Computed values

aqueous [Ce(H2PO4)2(H2O)6]⁺, square antiprismatic, doublet, ligand bound by 2 phosphoryl O, protonated at phosphoryl O ×4; ligand, in any protonation state: phosphate; B3LYP-D4/C-PCM with 12 explicit outer waters; avg. d(Ce–O_phosphoryl) 2.434 Å; mean bond length ⟨Ce–Ow⟩ 2.616 Å; count of donated hydrogen bonds to outer-sphere water 11; number of H-bonds accepted from outer-shell waters 9